Simulation summary

alpha-Al₂O₃, Ga_Al–Zn_Al pair, charge -1 | DFT (r2SCAN) (remark: such values missed their lab check) | initial-state O 1s BE shift vs. pristine bulk (one atom at 3.0 Å from the defect center, lower-valued of 2 distinct environments there) -0.92 eV | initial-state O 1s core-level binding energy shift relative to the pristine crystal for an atom 3.0 Å from the defect center (higher value of 2 inequivalent site types at that distance) -0.52 eV | initial-state O 1s BE shift vs. pristine bulk (one atom at 3.2 Å from the defect center, lower-valued of 2 distinct environments there) -0.66 eV | initial-state O 1s core-level binding energy shift relative to the pristine crystal for an atom 3.2 Å from the defect center (higher value of 2 inequivalent site types at that distance) -0.15 eV